Calculated properties

| Crystal | Space group | Method | Enthalpy of formation [eV per atom] |
|---|---|---|---|
| tetragonal Na₂SnBrI₃ | I4mm | PET-OMat-S (machine-learned potential) | -1.0 |